First-principles data

| crystal | case | theory | D(E) averaged from about 0.2 eV below to about 0.2 eV above EF [states/eV per atom] |
|---|---|---|---|
| TiSi2-type TiGe2 (001) | 8.7 Å film | r2SCAN+rVV10 | 0.851 |